Within DFT (r2SCAN), the La-Fe-Sn compound LaFeSn (space group P4/nmm) is found to have an average Bader charge of La of 1.32 e, an average Bader charge of Fe of -0.14 e and an average Bader charge of Sn of -1.18 e.